1. bare (100) face of diamond, reconstructed 2×1 with symmetric dimers, surface C atom (bonded to 3 C, and to B of the adsorbate; 0.1 Å above the adsorbate-free surface's top heavy atom) beside reacted BCl3 (split into BCl2 (on C) and Cl (on C)), areal coverage of 0.99 per square nanometer: r²SCAN+rVV10 (remark: other products may be lower) min. C-C bond distance 1.54 Å, C-C bond length (max) 1.65 Å, bond length between surface C and adsorbate B 1.59 Å